First-principles data

At the r²SCAN+rVV10 level, a rearranged form of amorphous Al2O3 with OH, after adsorbing 3.6 HF per nm² (1.11 nm² cell) (remark: a rebuilt layer, which a real surface needn't reach; from a provisional projection; one patch of a glass that a learned potential made) shows a back-bond strength as mean ICOHP before modification, Al–O bonds that stay intact at surface Al bonding to 1 added F of -5.08 eV and a mean ICOHP per intact Al–O back bond in the modified surface, surface Al carrying 1 added F of -5.07 eV.
According to scalar-relativistic MP2, an isolated neutral N–P atom pair (lowest potential curve found, separated-atom asymptote set to zero) (remark: not checked against measurements) has an interaction energy ΔE_int at 0.8 Å of 67.53 eV, an interaction energy ΔE_int at 0.9 Å of 35.99 eV, an interaction energy ΔE_int at 1 Å of 16.47 eV, an interaction energy ΔE_int at 1.1 Å of 5.027 eV, an interaction energy ΔE_int at 1.2 Å of -1.362 eV and an interaction energy ΔE_int at 1.3 Å of -4.671 eV.
At the HSE06 (partly with r²SCAN force constants) + T-matrix and Boltzmann transport level, a Ca atom occupying a Si lattice site (Ca_Si) in 4H-CSi (quasicubic silicon position in the 4H lattice, net charge +1, 3 unpaired e⁻, defect conc. 1 x 10^20 cm^-3, free-carrier scattering not included) (remark: the same calculation in r2SCAN missed its lab check on dopants that give free carriers; the defect's scattering is probably a little low; leaves out scattering by the defect's spin or reorientation; from a small supercell, whose images affect the defect strongly) shows a mean defect scattering rate of 2 THz phonons of 1.7 ns⁻¹, a mean defect scattering rate of 3 THz phonons of 20 ns⁻¹, a mean defect scattering rate of 4 THz phonons of 410 ns⁻¹, a mean defect scattering rate of 6 THz phonons of 83 ns⁻¹, a mean defect scattering rate of 8 THz phonons of 97 ns⁻¹ and a mean defect scattering rate of 12 THz phonons of 110 ns⁻¹.
At the PBE0-D3(BJ)//ωB97X-D3(BJ) level, the gas-phase dissociative ionization e⁻ + BH(NEtMe) → B(NEtMe)⁺ + H + 2 e⁻ (remark: not checked against measurements) shows a thermochemical onset at 0 K of 10.85 eV.
According to scalar-relativistic LDA, an isolated neutral Fe–Tc atom pair (lowest state found, classical two-body scattering using the repulsive portion of V(R), COM collision energy) (remark: not checked against measurements) has a cross section for momentum transfer at an energy of 100 eV of 3.51 Å², a cross section for momentum transfer at an energy of 300 eV of 2.32 Å², a cross section for momentum transfer at an energy of 1000 eV of 1.35 Å² and a cross section for momentum transfer at an energy of 3000 eV of 0.720 Å².
At the B3LYP-D4/C-PCM with no outer waters level, aqueous [Ca(C2H4NO2)(H2O)5]⁺ (pentagonal bipyramidal, singlet, ligand bound by 2 carboxyl O; ligand, in any protonation state: glycinate) shows a min. Ca–O bond length (ligand carboxyl O) of 2.445 Å, a greatest interatomic distance between calcium and a carboxyl oxygen bonded to it of 2.452 Å, a d_min(Ca–OH2) of 2.391 Å and a maximum Ca–O(water) bond length of 2.441 Å.
According to r2SCAN, a Zr–vacancy defect pair (Zr_Al–Va_N) in AlN (aluminum nitride) (energetically preferred configuration in each charge state) (remark: not checked against measurements) has a charge-state transition level (0/-1) referenced to the VBM of 3.69 eV, a pressure coefficient of the energy separation from the VBM up to the (0/-1) level of 6 meV/GPa and a pressure coefficient of the (0/-1) transition level relative to the conduction band, as depth below the CBM of 36 meV/GPa.
According to transition-state theory on optB88-vdW//r²SCAN+rVV10, the reaction MoO2Cl2 → MoO2Cl2* (in which the surface's O-Si bond parts) at a full inhibitor layer of (dimethylamino)trimethylsilane (bound by SiMe3(NMe2) → SiC3H9* + C2H6N*; 0.7 per nm²) on dried amorphous SiO2, with strained, exposed Si and 1.4 free OH per nm² (1.45 nm² cell, gas at 10 Pa) (remark: not checked against measurements; an unconfirmed saddle; one patch of a glass that a learned potential made; the slab has a lower form; with estimated vibrations) has an Arrhenius activation energy at 400 °C, relative to the adsorbed state of 0.94 eV, a log10 of the first-order rate constant for reaction of the adsorbed species, in s⁻¹, at 400 °C of 5.3, a log kb (base 10, backward reaction, s⁻¹) at 400 °C of 1.8 and a log10 of the site-normalized forward reaction rate in s⁻¹ at 400 °C, treating the reaction as irreversible of -0.6.